Computed values

When a bilayer of HfSSe (S-Hf-Se from the bottom) on ZrS₂ in AbC AcB stacking (sites lettered from the bottom, anions in capitals, strained to a common lattice) is calculated with rev-vdW-DF2 (remark: not checked against measurements; sensitive to the choice of valence shells), the interlayer spacing between the facing atomic planes is 2.998 Å.

When an AP-stacked heterobilayer of GaSe-structured AlSe over PtSe₂ with the AbC AccA stacking sequence (sites lettered from the bottom, anions in capitals, strained to a common lattice) is calculated with optB86b-vdW (remark: not checked against measurements; sensitive to the choice of valence shells), the interlayer spacing between the facing atomic planes is 3.100 Å.

When ZrSSe (Se-Zr-S from the top) on ZrSe₂ in the AbC AbC stacking (sites lettered from the bottom, anions in capitals, strained to a common lattice) is calculated with r2SCAN+rVV10 (remark: not checked against measurements), the interlayer spacing between the facing atomic planes is 3.047 Å, the electrostatic potential step (vacuum above minus below) is -59.1 mV, the interlayer shear mode of rigid layers is 17.2 cm-1, the interlayer breathing mode of rigid layers is 33.7 cm-1 and the electron transfer from the lower layer to the upper is -0.19 ×10¹² cm⁻².

When AbBcBbA BcCaCcB-stacked bilayer WSi₂N₄ with parallel layer orientation (at -2% biaxial strain, sites lettered from the bottom, anions in capitals) is calculated with r2SCAN+rVV10 (remark: not checked against measurements), the interlayer spacing between the facing atomic planes is 2.997 Å, the electrostatic potential step (vacuum above minus below) is 106.3 mV, the interlayer shear mode of rigid layers is 14.6 cm-1, the interlayer breathing mode of rigid layers is 28.2 cm-1, the mean electrostatic potential at the upper layer's atoms minus the lower's is 103.4 mV and the electron transfer from the lower layer to the upper is -2.11 ×10¹² cm⁻².

We ran optB86b-vdW on a bilayer of SnSSe (S-Sn-Se from the bottom) on HfSe2 in AbC AbC stacking (sites lettered from the bottom, anions in capitals, strained to a common lattice) (remark: not checked against measurements; sensitive to the choice of valence shells) and found that its interlayer spacing between the facing atomic planes is 2.929 Å.

We ran LDA on a bilayer of GaSe-type Ga2SeTe (Se-Ga-Ga-Te from the bottom) on ZrSe2 in AbC AccA stacking (sites lettered from the bottom, anions in capitals, strained to a common lattice) (remark: not checked against measurements; rough, as the gap is nearly or fully closed) and found that its interlayer spacing between the facing atomic planes is 2.947 Å, its electrostatic potential step (vacuum above minus below) is 514.1 mV, its interlayer shear mode of rigid layers is 15.6 cm-1 and its interlayer breathing mode of rigid layers is 30.9 cm-1.

We ran rev-vdW-DF2 on ZrSSe (S-Zr-Se from the top) on SnSe₂ in the AbC AbC stacking (sites lettered from the bottom, anions in capitals, strained to a common lattice) (remark: not checked against measurements; sensitive to the choice of valence shells) and found that its interlayer spacing between the facing atomic planes is 2.974 Å.

When a bilayer of α-In2Se3-type Al2Se3 (fourfold side down) in AbBcA CaAbC stacking (sites lettered from the bottom, anions in capitals) is calculated with r2SCAN+rVV10 (remark: rough, as the gap is nearly or fully closed), the interlayer spacing between the facing atomic planes is 3.362 Å, the interlayer shear mode of rigid layers is 12.6 cm-1 and the interlayer breathing mode of rigid layers is 26.1 cm-1.

We ran optB86b-vdW on a parallel-stacked MgCl₂ (top)/ZrS₂ (bottom) bilayer in the AbC AbC configuration (sites lettered from the bottom, anions in capitals, strained to a common lattice) (remark: not checked against measurements) and found that its interlayer spacing between the facing atomic planes is 3.036 Å, its electrostatic potential step (vacuum above minus below) is 105.8 mV, its interlayer shear mode of rigid layers is 20.7 cm-1 and its interlayer breathing mode of rigid layers is 42.1 cm-1.

We ran rev-vdW-DF2 on a bilayer of WSiGeN4 (N-Si-N-W-N-Ge-N from the bottom) on WSiGeN4 (N-Ge-N-W-N-Si-N from the bottom) in AbBcBbA BcCaCcB stacking (sites lettered from the bottom, anions in capitals) (remark: not checked against measurements) and found that its interlayer spacing between the facing atomic planes is 2.990 Å, its electrostatic potential step (vacuum above minus below) is 168.7 mV, its interlayer shear mode of rigid layers is 14.7 cm-1, its interlayer breathing mode of rigid layers is 25.5 cm-1 and its mean electrostatic potential at the upper layer's atoms minus the lower's is 165.0 mV.

When an antiparallel-stacked InTe bilayer (GaSe structure) in AbbA/BaaB stacking (sites lettered from the bottom, anions in capitals) is calculated with rev-vdW-DF2 (remark: not checked against measurements; sensitive to the choice of valence shells), the interlayer spacing between the facing atomic planes is 3.299 Å.

When a single GaSe-type AlS layer on a single HfS₂ layer in parallel orientation and AbC AbbA registry (sites lettered from the bottom, anions in capitals, strained to a common lattice) is calculated with optB86b-vdW (remark: not checked against measurements), the interlayer spacing between the facing atomic planes is 3.037 Å, the electrostatic potential step (vacuum above minus below) is 84.9 mV, the interlayer shear mode of rigid layers is 19.8 cm-1 and the interlayer breathing mode of rigid layers is 37.4 cm-1.

We ran r2SCAN+rVV10 on a bilayer of GaSe-type GaInSe2 (Se-In-Ga-Se from the bottom) on SnSe2 in AbC AbbA stacking (sites lettered from the bottom, anions in capitals, strained to a common lattice) (remark: not checked against measurements) and found that its interlayer spacing between the facing atomic planes is 3.149 Å, its electrostatic potential step (vacuum above minus below) is 320.2 mV, its interlayer shear mode of rigid layers is 13.8 cm-1, its interlayer breathing mode of rigid layers is 24.2 cm-1 and its electron transfer from the lower layer to the upper is -1.24 ×10¹² cm⁻².

We ran r2SCAN+rVV10 on a bilayer of SnSSe (Se-Sn-S from the bottom) on PtSe2 in AbC AbC stacking (sites lettered from the bottom, anions in capitals, strained to a common lattice) (remark: not checked against measurements) and found that its interlayer spacing between the facing atomic planes is 3.071 Å, its electrostatic potential step (vacuum above minus below) is -154.4 mV, its interlayer shear mode of rigid layers is 15.8 cm-1, its interlayer breathing mode of rigid layers is 25.4 cm-1 and its electron transfer from the lower layer to the upper is -3.87 ×10¹² cm⁻².

When bilayer ZnI₂ with CdI₂-type layers stacked antiparallel in AbC AcB order (sites lettered from the bottom, anions in capitals) is calculated with LDA (remark: not checked against measurements), the interlayer spacing between the facing atomic planes is 3.368 Å, the electrostatic potential step (vacuum above minus below) is 7.8 mV, the interlayer shear mode of rigid layers is 13.4 cm-1, the interlayer breathing mode of rigid layers is 25.2 cm-1 and the mean electrostatic potential at the upper layer's atoms minus the lower's is 9.3 mV.

We ran LDA on a bilayer of GaSe-type Ga2SSe (Se-Ga-Ga-S from the bottom) on PtSe2 in AbC AbbA stacking (sites lettered from the bottom, anions in capitals, strained to a common lattice) (remark: not checked against measurements) and found that its interlayer spacing between the facing atomic planes is 2.876 Å, its electrostatic potential step (vacuum above minus below) is 40.8 mV, its interlayer shear mode of rigid layers is 18.2 cm-1 and its interlayer breathing mode of rigid layers is 23.9 cm-1.

When an antiparallel bilayer in AbC AcB stacking made of CdI₂-type ZnCl₂ lying on PtS₂ (sites lettered from the bottom, anions in capitals, strained to a common lattice) is calculated with rev-vdW-DF2 (remark: not checked against measurements), the interlayer spacing between the facing atomic planes is 3.025 Å, the electrostatic potential step (vacuum above minus below) is 210.9 mV, the interlayer shear mode of rigid layers is 17.6 cm-1 and the interlayer breathing mode of rigid layers is 31.9 cm-1.

When a bilayer of HfSSe (Se-Hf-S from the bottom) on SnS2 in AbC AbC stacking (sites lettered from the bottom, anions in capitals, strained to a common lattice) is calculated with LDA (remark: not checked against measurements), the interlayer spacing between the facing atomic planes is 2.791 Å, the electrostatic potential step (vacuum above minus below) is 115.9 mV, the interlayer shear mode of rigid layers is 21.2 cm-1 and the interlayer breathing mode of rigid layers is 34.4 cm-1.

When a parallel-stacked MgBr₂ (top)/HfSe₂ (bottom) bilayer in the AbC AbC configuration (sites lettered from the bottom, anions in capitals, strained to a common lattice) is calculated with rev-vdW-DF2 (remark: not checked against measurements; sensitive to the choice of valence shells), the interlayer spacing between the facing atomic planes is 3.178 Å.

We ran optB86b-vdW on 2L GaS in the parallel AbbA BccB structure (at +4% biaxial strain, sites lettered from the bottom, anions in capitals) (remark: not checked against measurements) and found that its interlayer spacing between the facing atomic planes is 3.065 Å, its electrostatic potential step (vacuum above minus below) is -0.3 mV, its interlayer shear mode of rigid layers is 17.6 cm-1, its interlayer breathing mode of rigid layers is 30.8 cm-1 and its mean electrostatic potential at the upper layer's atoms minus the lower's is -1.0 mV.

We ran optB86b-vdW on an antiparallel bilayer of MgCl2 on HfS2 in AbC AcB stacking (sites lettered from the bottom, anions in capitals, strained to a common lattice) (remark: not checked against measurements) and found that its interlayer spacing between the facing atomic planes is 3.066 Å, its electrostatic potential step (vacuum above minus below) is 90.1 mV, its interlayer shear mode of rigid layers is 18.5 cm-1 and its interlayer breathing mode of rigid layers is 38.8 cm-1.